DFT results

formula & symmetry & system & method & remark & result \\
\hline
tetragonal AlAg₄Au₅ & P4/mmm, No. 123 & (110) surface, film thickness 8.3 Å & LDA & doubtful & DOS near EF (about ±0.2 eV) 0.255 states/eV per atom \\
tetragonal In₄PAs₂Sb & P-42m, No. 111 & point defect As(P)⁰, 32-site supercell, all Δμ = 0 relative to the elemental phases & HSE06 & doubtful: it includes the strain energy of another functional's geometry & energy of formation -0.18 eV \\